Simulation summary

- Sr2GaSbO6 (No. 127): MACE-MPA-0 (machine-learned potential) highest zone-centre vibration of the computed cell 759.7 cm⁻¹, energy relative to the I4/m order 21.15 meV/atom
- Li2TaNbO6 (No. 146): DFT-PBE volume 11.5 Å³ per atom
- Mo2S3Se (No. 156): DFT-r2SCAN mean electron effective mass 0.56 electron masses
- HgZn3S4 (No. 6): DFT-PBEsol (remark: without LO-TO splitting) highest zone-center phonon frequency 340 cm⁻¹
- SnSSe (Cm), Cm order with 42% unlike pairs: PBEsol+D3 (remark: doubtful: it includes the strain energy of another functional's geometry) energy relative to the Cm order with 50% unlike pairs 0.600 meV/atom
- Cd3S2Se (No. 156): PET-OMat-S (machine-learned potential) shear modulus (Hill average) 16.80 GPa, Young's modulus (Hill average) 45.31 GPa, elastic constant C11 77.03 GPa, elastic constant C12 38.13 GPa, elastic constant C13 33.52 GPa, elastic constant C33 83.48 GPa
- Hg2STe (No. 160): DFT-PBE density of states within about 0.2 eV of the Fermi level 0.074 states/eV per atom, shear modulus (Hill average) 12.00 GPa, Young's modulus (Hill average) 32.68 GPa, elastic constant C11 59.32 GPa, elastic constant C12 29.22 GPa, elastic constant C13 27.23 GPa
- NaBiTe2 (I41/amd): MACE-MPA-0 (machine-learned potential) energy relative to the P4/mmm structure -65.02 meV/atom
- CrNbS4 (No. 65), +2% axial strain in the [001] direction: DFT-PBEsol volume 18.5 Å³ per atom
- LiRhZn2 (No. 225): PET-OMAD-S (machine-learned potential) bulk modulus 112 GPa
- Ti2NbMoN4 (No. 156), +1% axial strain in the [1-100] direction: DFT-PBE mean transverse strain -0.263 %
- MgSiO3 (R3c), +2.4% biaxial strain in the (0001) plane: GW (G₀W₀@PBEsol) calculated band gap 7.02 eV [observed: unstrained MgSiO3 (enstatite, Pbca): band gap 8.8 eV (300 K, normal-incidence specular reflectance)]
- Al5BN6 (P3m1): rev-vdW-DF2 calculated smallest direct gap 4.226 eV
- Zr2GeSiTe8 (No. 47): MACE-MPA-0 (machine-learned potential) (remark: without LO-TO splitting) highest zone-center phonon frequency 204 cm⁻¹
- Ba2TiSnO6 (No. 123), under uniaxial strain of +2% in the [001] direction, other dimensions fixed: DFT-PBEsol mean electron effective mass 0.39 electron masses
- KScZr2O6 (No. 38): DFT-r2SCAN hole mass (harmonic mean over directions) 1.795 m_e